Simulation summary

When Pt4CuSn in C2/m is calculated with r²SCAN+D3(BJ), the N(E) within ~0.2 eV of EF is 0.462 states/eV per atom.
When the (110) surface of Ti3Se4 in C2/m, no. 12 (16.6 Å thick film) is calculated with DFT (PBEsol), the N(E) within ~0.2 eV of EF is 0.850 states/eV per atom.
We ran MS-PBEl on the (110) surface of MgLaYAg in P4mm, no. 99 (10.6 Å thick film) and found that its N(E) within ~0.2 eV of EF is 1.030 states/eV per atom.
We ran DFT (PBEsol) on a thin film exposing the (10-11) face of AgCu2Sn4 (around 7 Å in thickness, indices relative to the ordered structure's axes) and found that its N(E) within ~0.2 eV of EF is 0.405 states/eV per atom.
We ran r²SCAN+D3(BJ) on a sheet of NbW4S5Se5 in Cm (1 layer) (remark: doubtful: the average over energy may be far from the value at the Fermi level itself, and can even change the other way) and found that its N(E) within ~0.2 eV of EF is 0.276 states/eV per atom.
We ran hybrid DFT (HSE06) on La3PtCu in C2/m, no. 12 and found that its N(E) within ~0.2 eV of EF is 0.756 states/eV per atom.
When the (110) surface of CaYRh2 in P4/mmm, no. 123 (9.5 Å thick film) is calculated with DFT (LDA), the N(E) within ~0.2 eV of EF is 0.665 states/eV per atom.
We ran hybrid DFT (HSE06) on the (100) surface of Ni2SnSb in Pbcm, no. 57 (7.9 Å thick film) and found that its N(E) within ~0.2 eV of EF is 0.527 states/eV per atom.
When the (001) surface of Mg5YAg6 in P2/m (7.1 Å film) is calculated with r²SCAN+D3(BJ)+SOC (remark: doubtful), the N(E) within ~0.2 eV of EF is 0.551 states/eV per atom.
We ran HISS on Ta2Pt4Ni3 in C2/m, no. 12 and found that its N(E) within ~0.2 eV of EF is 0.405 states/eV per atom.
When the (100) surface of Hf2MoZn2 in Cmmm (5.4 Å film) is calculated with r²SCAN+SOC, the N(E) within ~0.2 eV of EF is 0.903 states/eV per atom.
We ran DFT (PBEsol) on a thin film exposing the (010) face of Fe2Zr3Si4 (around 8 Å in thickness, indices relative to the ordered structure's axes, outermost Fe exchanged for Mn) and found that its N(E) within ~0.2 eV of EF is 0.646 states/eV per atom, its spin polarization near the Fermi level is -14.54 % and its highest spin magnetic moment among all atomic sites is 2.970 μB.
When a thin film exposing the (110) face of IrPtGe4 (≈8-Å-thick layer) is calculated with DFT (r2SCAN) (remark: doubtful), the N(E) within ~0.2 eV of EF is 0.419 states/eV per atom.
We ran DFT (r2SCAN) on the (100) surface of Ni6SnTe2 in I4mm, no. 107 (3.7 Å thick film) and found that its N(E) within ~0.2 eV of EF is 1.126 states/eV per atom.
When the (100) surface of SrMg2Zn2 in I4/mmm, no. 139 (13.3 Å thick film) is calculated with HSEsol, the N(E) within ~0.2 eV of EF is 0.543 states/eV per atom.
When SrZnSn2 in P21/m is calculated with r²SCAN+D3(BJ)-ATM, the N(E) within ~0.2 eV of EF is 0.222 states/eV per atom.
We ran DFT (LDA) on C16 Al2Cu and found that its N(E) within ~0.2 eV of EF is 0.339 states/eV per atom.
When Ru2CuAl3 in P4/mmm is calculated with r²SCAN+SOC, the N(E) within ~0.2 eV of EF is 0.318 states/eV per atom.
We ran DFT (PBEsol) on the (10-10) surface of Ti3Co2Al3 in P-62m, no. 189 (11.6 Å thick film) and found that its N(E) within ~0.2 eV of EF is 0.791 states/eV per atom.
We ran WC on MnCoSn4 in I422, no. 97 and found that its N(E) within ~0.2 eV of EF is 0.728 states/eV per atom, its spin polarization near the Fermi level is -36.27 % and its highest spin magnetic moment among all atomic sites is 2.522 μB.
When the (100) surface of Ni7GaAs2 in I4/mmm, no. 139 (5.4 Å thick film) is calculated with hybrid DFT (HSE06) (remark: doubtful: the cells may differ in a second way, such as a distortion that only some of them made, so their differences needn't come from the stated change), the N(E) within ~0.2 eV of EF is 0.338 states/eV per atom.
We ran hybrid DFT (HSE06) on the (100) surface of CoAg3Cu2 in C2/m (12.3 Å film) and found that its N(E) within ~0.2 eV of EF is 0.230 states/eV per atom, its spin polarization near the Fermi level is -6.04 % and its highest spin magnetic moment among all atomic sites is 2.000 μB.
We ran DFT (PBEsol) on the (100) surface of NiAg2Zn5 in I4/mmm, no. 139 (6.0 Å thick film) (remark: doubtful) and found that its N(E) within ~0.2 eV of EF is 0.394 states/eV per atom.
We ran DFT (PBEsol) on a (010) film of WIrCo2 (about 9 Å thick ({10-10} on the underlying hexagonal axes), with Ru for the outermost Ir) and found that its N(E) within ~0.2 eV of EF is 1.075 states/eV per atom, its spin polarization near the Fermi level is 14.46 % and its highest spin magnetic moment among all atomic sites is 0.474 μB.